Relaxed structures from a DFT study of interstitial Cu at the Ga core of the 30° Shockley partial in GaP (F-43m)

They can include metastable forms and reference structures, such as a clean host or a free molecule. Learned potentials proposed many of the starting structures, and made any amorphous part.

The defect in the dipole's cell (CuGa288P288, charge +1), relaxed in r2SCAN:
577
Lattice="20.6184 -18.908 0.9328 19.5518 18.908 -0.8187 0 0 15.4207" pbc="T T T"
P 12.014 9.05 -0.344
Ga 27.619 9.828 -0.275
P 16.53 5.898 -0.175
Ga 25.433 6.676 -0.198
P 18.738 9.035 -0.154
P 25.408 9.031 -0.199
Ga 14.261 9.824 -0.221
P 14.289 12.191 -0.195
Ga 16.593 3.542 -0.112
Ga 23.275 3.534 -0.097
P 23.217 5.89 -0.145
Ga 18.761 6.676 -0.143
Ga 20.966 9.816 -0.149
P 20.97 12.176 -0.114
Ga 16.533 12.97 -0.122
Ga 23.19 12.96 -0.142
P 23.214 15.319 -0.069
P 16.599 15.331 -0.036
Ga 18.841 16.134 -0.013
P 12.469 -0.442 0.141
Ga 14.622 0.398 0.052
P 30.439 -3.464 0.347
Ga 12.491 -2.808 0.278
Ga 10.314 -6.06 0.452
Ga 30.403 -5.855 0.466
P 10.345 -3.745 0.458
P 8.069 -6.74 0.572
Ga 5.865 -2.79 0.69
Ga 32.708 -2.708 0.844
P 5.91 -0.412 0.825
Ga 3.763 0.425 0.931
P 39.65 -0.405 1.063
Ga 37.45 0.399 1.12
P 32.898 -0.363 1.221
P 4.061 2.774 1.157
Ga 6.33 3.544 1.22
P 6.385 5.908 1.319
Ga 33.174 3.599 1.442
P 33.197 5.947 1.477
Ga 8.639 6.663 1.5
P 9.214 -0.603 1.617
P 10.983 2.699 1.625
P 30.955 2.864 1.63
Ga 28.756 6.729 1.608
P 28.742 9.073 1.631
Ga 10.893 9.861 1.558
Ga 13.21 3.533 1.732
P 13.159 5.896 1.658
P 26.555 5.906 1.723
Ga 15.398 6.679 1.739
P 15.385 9.042 1.719
Ga 24.298 9.813 1.737
P 28.812 -0.35 1.801
P 17.718 2.748 1.839
P 24.394 2.75 1.837
Ga 19.94 3.533 1.848
Ga 26.596 3.548 1.771
P 19.88 5.89 1.792
Ga 22.102 6.673 1.783
P 22.077 9.031 1.774
Ga 17.622 9.822 1.771
P 17.639 12.183 1.807
P 24.294 12.17 1.767
Ga 19.87 12.97 1.824
Ga 24.517 0.395 1.93
P 19.923 15.331 1.906
Ga 22.149 16.131 1.887
Ga 29.048 -2.741 2.026
P 15.644 -0.399 2.033
P 22.312 -0.404 1.97
Ga 11.304 0.375 1.994
Ga 17.853 0.393 1.989
P 18.016 -16.141 2.121
Ga 20.239 -15.343 2.09
P 20.225 -3.545 2.106
Ga 15.772 -2.758 2.133
Ga 22.445 -2.76 2.108
P 20.296 -12.983 2.165
Ga 15.864 -12.184 2.222
Ga 22.527 -12.199 2.175
P 15.864 -9.829 2.246
P 22.544 -9.837 2.202
Ga 24.778 -9.061 2.244
Ga 18.085 -9.045 2.203
P 18.062 -6.687 2.187
P 24.761 -6.698 2.215
Ga 20.284 -5.904 2.171
P 13.569 -3.562 2.223
P 26.884 -3.563 2.172
Ga 30.953 0.587 2.166
Ga 13.609 -5.922 2.263
Ga 26.995 -5.926 2.276
Ga 9.19 -2.891 2.309
P 29.279 -9.86 2.39
Ga 11.417 -9.076 2.372
P 11.402 -6.727 2.4
P 31.539 -6.656 2.432
Ga 6.957 -5.961 2.513
P 6.975 -3.61 2.564
Ga 7.216 0.391 2.632
Ga 33.797 -5.909 2.657
P 33.849 -3.546 2.755
Ga 36.118 -2.776 2.833
P 2.738 -0.407 2.864
Ga 0.542 0.406 2.921
P 36.35 -0.417 3.032
Ga 34.166 0.373 3.128
P 7.499 2.712 3.135
P 34.26 2.758 3.326
Ga 32.099 6.722 3.425
Ga 9.778 3.447 3.478
Ga 29.874 3.704 3.541
P 9.773 5.839 3.458
P 29.858 6.02 3.538
P 12.015 9.05 3.511
Ga 12.011 6.667 3.56
Ga 14.259 9.828 3.635
Ga 27.63 9.833 3.577
Cu 29.949 -1.226 3.672
P 14.346 2.744 3.701
P 27.718 2.775 3.697
Ga 16.583 3.531 3.747
P 16.525 5.891 3.681
P 23.224 5.893 3.708
Ga 18.757 6.674 3.713
Ga 25.439 6.686 3.656
P 18.739 9.034 3.7
P 25.414 9.041 3.654
Ga 20.968 9.82 3.706
P 14.282 12.197 3.664
P 20.981 12.182 3.74
Ga 16.527 12.973 3.738
Ga 23.205 12.97 3.712
Ga 27.756 0.411 3.824
P 21.066 2.745 3.784
Ga 23.277 3.536 3.76
P 16.584 15.334 3.831
P 23.259 15.335 3.783
Ga 18.823 16.132 3.847
P 18.995 -0.402 3.908
P 25.589 -0.406 3.902
Ga 14.469 0.393 3.931
Ga 21.197 0.39 3.888
P 21.337 -16.135 4.013
Ga 23.575 -15.338 4.024
Ga 19.106 -2.759 4.025
P 12.227 -0.417 4.039
Ga 16.918 -15.343 4.067
P 16.963 -12.981 4.134
P 23.643 -12.977 4.106
Ga 19.186 -12.193 4.101
P 19.197 -9.831 4.128
Ga 21.425 -9.049 4.126
P 21.406 -6.688 4.108
Ga 16.949 -5.907 4.116
Ga 23.636 -5.91 4.133
P 16.895 -3.549 4.056
P 23.58 -3.549 4.06
Ga 12.437 -2.771 4.137
Ga 25.805 -2.752 4.104
Ga 25.885 -12.197 4.169
P 25.916 -9.827 4.186
Ga 14.758 -9.051 4.185
P 14.735 -6.698 4.175
P 28.164 -6.652 4.236
P 12.545 -9.846 4.268
Ga 28.161 -9.042 4.29
Ga 10.259 -5.903 4.316
Ga 30.407 -5.833 4.31
P 10.22 -3.512 4.328
P 30.498 -3.392 4.303
P 8.06 -6.722 4.427
Ga 5.938 -2.789 4.539
P 6.19 -0.422 4.634
Ga 32.793 -2.736 4.721
Ga 3.945 0.399 4.752
Ga 31.078 0.639 4.822
P 39.589 -0.406 4.935
Ga 37.393 0.404 5.007
P 4.092 2.762 5.002
P 33.12 -0.403 5.1
Ga 6.349 3.534 5.06
P 6.395 5.902 5.163
Ga 33.205 3.612 5.277
P 33.208 5.957 5.334
Ga 8.644 6.666 5.346
P 30.991 2.883 5.409
Ga 10.892 9.873 5.407
P 10.94 2.674 5.504
P 13.147 5.879 5.516
Ga 28.75 6.736 5.491
P 28.74 9.078 5.495
Ga 13.189 3.509 5.596
Ga 26.589 3.553 5.618
P 19.881 5.89 5.645
P 26.549 5.91 5.578
Ga 15.39 6.67 5.593
Ga 22.104 6.672 5.636
P 15.382 9.034 5.571
P 22.076 9.029 5.629
Ga 17.62 9.817 5.624
Ga 24.296 9.809 5.593
P 24.288 12.164 5.628
P 17.723 2.748 5.69
P 24.387 2.75 5.694
Ga 19.943 3.533 5.701
P 17.641 12.179 5.659
Ga 19.873 12.97 5.675
Ga 22.156 16.137 5.727
P 15.665 -0.405 5.828
P 22.287 -0.407 5.84
P 29.064 -0.338 5.778
Ga 17.868 0.393 5.81
Ga 24.482 0.394 5.817
P 19.93 15.332 5.752
Ga 20.23 -15.339 5.95
P 18.003 -16.137 5.983
P 20.294 -12.978 6.022
Ga 22.525 -12.188 6.032
P 18.061 -6.685 6.047
Ga 20.283 -5.904 6.03
P 13.572 -3.567 6.044
P 20.222 -3.546 5.967
Ga 15.774 -2.762 5.971
Ga 22.441 -2.763 5.968
Ga 11.172 0.365 6.044
Ga 15.872 -12.178 6.078
P 15.867 -9.824 6.106
P 22.55 -9.826 6.057
Ga 18.087 -9.043 6.062
Ga 24.787 -9.046 6.103
P 24.783 -6.68 6.074
Ga 13.614 -5.926 6.103
Ga 27.02 -5.886 6.146
P 26.998 -3.516 6.053
P 29.281 -9.857 6.242
Ga 11.417 -9.079 6.195
P 11.405 -6.732 6.191
Ga 29.244 -2.704 6.171
P 31.529 -6.642 6.291
Ga 6.95 -5.973 6.38
Ga 9.156 -2.888 6.377
Ga 33.791 -5.908 6.522
P 6.95 -3.626 6.458
P 33.866 -3.546 6.654
Ga 36.121 -2.763 6.714
P 2.77 -0.4 6.653
Ga 0.568 0.406 6.728
Ga 7.083 0.41 6.686
P 36.299 -0.4 6.939
P 7.461 2.74 7.012
P 9.155 -0.596 7.063
Ga 34.103 0.434 7.074
P 34.245 2.795 7.199
Ga 9.755 3.467 7.346
P 9.764 5.851 7.315
Ga 32.089 6.727 7.281
Ga 29.888 3.584 7.39
P 29.874 5.942 7.381
Ga 12.007 6.672 7.413
P 12.013 9.053 7.362
Ga 27.619 9.828 7.435
P 27.699 2.778 7.541
P 16.53 5.898 7.535
Ga 25.433 6.677 7.514
P 25.408 9.031 7.51
Ga 14.261 9.823 7.489
P 14.289 12.189 7.517
P 14.368 2.744 7.553
P 21.061 2.744 7.642
Ga 16.592 3.542 7.598
Ga 23.275 3.534 7.619
P 23.217 5.89 7.565
Ga 18.761 6.677 7.567
P 18.738 9.035 7.556
Ga 20.965 9.817 7.561
P 20.969 12.176 7.596
Ga 16.534 12.969 7.59
Ga 23.19 12.961 7.568
P 23.214 15.32 7.642
P 25.633 -0.4 7.731
Ga 27.822 0.432 7.663
P 16.61 15.33 7.685
Ga 18.849 16.134 7.702
P 12.468 -0.442 7.85
P 18.955 -0.399 7.771
Ga 14.621 0.398 7.761
Ga 21.166 0.387 7.753
P 21.344 -16.136 7.859
Ga 16.915 -15.337 7.932
Ga 23.583 -15.341 7.867
P 16.878 -3.544 7.913
P 23.588 -3.545 7.91
Ga 19.092 -2.756 7.88
Ga 25.816 -2.753 7.941
P 16.965 -12.977 7.993
P 23.645 -12.98 7.953
Ga 19.188 -12.191 7.959
Ga 25.889 -12.209 8.018
P 19.201 -9.83 7.984
P 25.916 -9.838 8.04
Ga 14.746 -9.049 8.041
Ga 21.428 -9.047 7.983
P 14.719 -6.691 8.033
P 21.411 -6.687 7.962
Ga 16.937 -5.903 7.973
Ga 23.641 -5.905 7.986
Ga 12.49 -2.808 7.987
P 12.525 -9.826 8.123
Ga 28.157 -9.05 8.146
P 28.168 -6.669 8.098
P 30.445 -3.457 8.144
Ga 10.314 -6.06 8.162
Ga 30.409 -5.843 8.199
P 10.344 -3.746 8.167
P 8.069 -6.74 8.282
Ga 5.865 -2.79 8.401
P 5.91 -0.412 8.535
Ga 32.716 -2.697 8.56
Ga 3.763 0.425 8.642
P 39.658 -0.406 8.777
Ga 37.46 0.4 8.841
P 32.882 -0.351 8.942
P 4.061 2.774 8.868
Ga 6.33 3.543 8.931
P 6.384 5.906 9.029
Ga 33.169 3.61 9.157
P 33.201 5.956 9.189
Ga 8.638 6.662 9.21
P 9.214 -0.603 9.327
P 10.983 2.698 9.334
P 30.957 2.886 9.32
Ga 28.757 6.726 9.32
P 28.743 9.071 9.34
Ga 10.894 9.856 9.27
Ga 13.209 3.533 9.441
P 13.159 5.896 9.366
P 26.555 5.906 9.432
Ga 15.398 6.678 9.449
P 15.385 9.04 9.429
Ga 24.297 9.815 9.447
P 17.716 2.749 9.549
P 24.397 2.749 9.547
Ga 26.603 3.548 9.488
P 19.879 5.891 9.502
Ga 22.102 6.674 9.493
P 22.077 9.031 9.484
Ga 17.622 9.82 9.482
P 17.639 12.181 9.519
P 24.294 12.17 9.477
Ga 19.87 12.969 9.535
P 28.892 -0.392 9.59
Ga 24.511 0.392 9.65
Ga 19.939 3.533 9.558
P 19.926 15.33 9.621
Ga 22.151 16.131 9.6
P 15.642 -0.399 9.742
P 22.306 -0.404 9.681
Ga 11.304 0.375 9.704
Ga 17.851 0.394 9.698
P 18.017 -16.139 9.835
Ga 20.24 -15.341 9.803
P 20.224 -3.544 9.815
Ga 15.77 -2.758 9.841
Ga 22.446 -2.76 9.816
P 20.298 -12.981 9.876
Ga 15.866 -12.179 9.934
Ga 22.529 -12.196 9.886
P 22.548 -9.834 9.912
Ga 18.087 -9.043 9.913
P 18.062 -6.685 9.897
P 24.774 -6.69 9.928
Ga 20.284 -5.903 9.881
P 13.567 -3.562 9.932
P 26.968 -3.537 9.907
Ga 30.948 0.628 9.943
P 15.866 -9.825 9.956
Ga 24.783 -9.054 9.955
Ga 13.609 -5.921 9.973
Ga 27.009 -5.9 9.998
Ga 9.19 -2.891 10.02
Ga 29.198 -2.712 9.967
P 29.279 -9.864 10.101
Ga 11.417 -9.076 10.082
P 11.402 -6.727 10.11
P 31.537 -6.671 10.155
Ga 6.957 -5.962 10.224
P 6.975 -3.61 10.275
Ga 7.216 0.391 10.342
Ga 33.79 -5.914 10.367
P 33.85 -3.551 10.464
Ga 36.116 -2.776 10.548
P 2.741 -0.408 10.576
Ga 0.546 0.405 10.634
P 36.346 -0.416 10.744
Ga 34.155 0.365 10.841
P 7.499 2.71 10.845
P 34.252 2.755 11.039
Ga 32.097 6.724 11.136
Ga 9.778 3.445 11.188
P 9.773 5.836 11.168
P 29.858 6.018 11.249
P 12.016 9.041 11.222
Ga 29.883 3.698 11.257
Ga 12.012 6.662 11.271
Ga 14.258 9.826 11.345
Ga 27.633 9.829 11.289
P 14.345 2.744 11.411
P 27.722 2.762 11.402
P 16.524 5.891 11.392
P 23.224 5.895 11.417
Ga 18.757 6.673 11.423
Ga 25.439 6.69 11.363
P 18.739 9.033 11.411
P 25.414 9.044 11.363
Ga 20.968 9.819 11.417
P 14.281 12.194 11.374
Ga 16.525 12.97 11.448
Ga 23.206 12.97 11.423
Ga 27.789 0.382 11.52
P 21.066 2.747 11.493
Ga 16.582 3.531 11.458
Ga 23.277 3.537 11.467
P 20.981 12.181 11.451
P 16.581 15.331 11.543
P 23.261 15.334 11.495
P 18.99 -0.401 11.617
P 25.596 -0.403 11.606
Ga 14.468 0.393 11.641
Ga 21.191 0.391 11.596
Ga 18.821 16.131 11.559
P 21.336 -16.136 11.725
Ga 23.574 -15.339 11.735
Ga 19.102 -2.758 11.731
P 12.227 -0.417 11.749
Ga 16.909 -15.345 11.779
P 16.963 -12.982 11.845
P 23.641 -12.979 11.817
Ga 19.185 -12.194 11.811
P 19.197 -9.832 11.838
Ga 21.424 -9.049 11.836
P 21.405 -6.689 11.817
Ga 16.948 -5.906 11.826
Ga 23.635 -5.909 11.839
P 16.892 -3.549 11.765
P 23.576 -3.55 11.765
Ga 12.437 -2.771 11.848
Ga 25.801 -2.754 11.792
Ga 25.883 -12.2 11.88
P 25.914 -9.832 11.896
Ga 14.757 -9.05 11.895
P 14.734 -6.697 11.885
P 28.169 -6.668 11.949
P 30.445 -3.446 11.948
P 12.544 -9.844 11.978
Ga 28.157 -9.048 12.001
Ga 10.259 -5.903 12.026
Ga 30.411 -5.838 12.04
P 10.22 -3.512 12.038
P 8.062 -6.724 12.138
Ga 5.939 -2.79 12.25
P 6.191 -0.423 12.345
Ga 32.737 -2.732 12.39
Ga 31.015 0.627 12.423
Ga 3.946 0.397 12.464
P 39.587 -0.407 12.646
Ga 37.39 0.4 12.715
P 4.092 2.76 12.713
P 33.062 -0.411 12.785
Ga 6.348 3.531 12.771
P 6.394 5.899 12.873
Ga 33.188 3.612 12.986
P 33.208 5.957 13.044
P 30.99 2.867 13.133
Ga 8.643 6.66 13.057
Ga 10.894 9.856 13.12
P 10.941 2.674 13.215
P 13.147 5.878 13.228
Ga 28.755 6.731 13.203
P 28.742 9.074 13.208
Ga 13.19 3.508 13.308
Ga 26.59 3.563 13.305
P 26.549 5.917 13.284
Ga 15.39 6.669 13.304
Ga 22.104 6.672 13.345
P 15.382 9.034 13.282
P 22.076 9.029 13.34
Ga 17.62 9.816 13.335
Ga 24.296 9.809 13.303
P 24.289 12.163 13.339
P 29.061 -0.343 13.414
P 17.722 2.748 13.401
P 24.389 2.752 13.4
Ga 19.943 3.533 13.411
P 19.882 5.89 13.356
P 17.641 12.178 13.369
Ga 19.873 12.969 13.385
Ga 22.156 16.136 13.437
P 15.665 -0.404 13.539
P 22.282 -0.405 13.546
Ga 17.867 0.393 13.521
Ga 24.476 0.395 13.508
P 19.929 15.331 13.462
P 18 -16.14 13.693
Ga 20.227 -15.34 13.66
P 20.292 -12.98 13.732
Ga 22.523 -12.19 13.742
Ga 20.28 -5.905 13.738
P 20.213 -3.547 13.673
P 26.982 -3.521 13.749
Ga 15.774 -2.762 13.682
Ga 22.429 -2.761 13.665
Ga 15.87 -12.178 13.787
P 15.866 -9.824 13.816
P 22.547 -9.829 13.767
Ga 18.086 -9.044 13.771
Ga 24.784 -9.049 13.811
P 18.059 -6.686 13.757
P 24.778 -6.683 13.781
Ga 13.614 -5.925 13.814
Ga 27.015 -5.89 13.844
P 13.572 -3.567 13.754
Ga 29.217 -2.682 13.772
Ga 11.172 0.365 13.755
Ga 11.417 -9.079 13.905
P 11.405 -6.731 13.902
P 29.28 -9.866 13.952
P 31.533 -6.67 14.002
Ga 6.951 -5.973 14.09
Ga 9.158 -2.888 14.088
Ga 33.785 -5.912 14.23
P 6.951 -3.626 14.169
P 33.828 -3.547 14.336
Ga 36.094 -2.766 14.412
P 2.77 -0.4 14.364
Ga 0.567 0.405 14.438
Ga 7.084 0.41 14.397
P 36.28 -0.403 14.638
Ga 34.077 0.425 14.745
P 7.462 2.739 14.723
P 9.156 -0.596 14.774
P 34.239 2.787 14.902
P 9.765 5.85 15.027
Ga 32.089 6.727 14.988
Ga 9.755 3.466 15.058
Ga 29.898 3.576 15.094
P 29.877 5.937 15.101
Ga 12.008 6.669 15.127
Ga 27.807 0.468 15.221
P 27.695 2.803 15.239
P 14.369 2.744 15.265
P 25.632 -0.393 15.424
P 21.062 2.744 15.352
P 18.956 -0.399 15.482
Ga 21.168 0.387 15.461
P 21.344 -16.138 15.568
Ga 16.909 -15.341 15.64
Ga 23.583 -15.343 15.577
P 16.878 -3.544 15.624
P 23.563 -3.547 15.61
Ga 19.093 -2.756 15.591
Ga 25.778 -2.749 15.611
P 16.961 -12.98 15.702
P 23.644 -12.982 15.663
Ga 19.184 -12.194 15.669
Ga 25.888 -12.211 15.727
P 19.198 -9.833 15.694
P 25.913 -9.84 15.749
Ga 21.425 -9.05 15.692
P 14.719 -6.691 15.744
P 21.406 -6.689 15.671
Ga 16.937 -5.903 15.683
Ga 23.635 -5.909 15.69
P 12.525 -9.827 15.834
Ga 14.746 -9.049 15.751
P 28.162 -6.675 15.799
Ga 28.156 -9.057 15.853
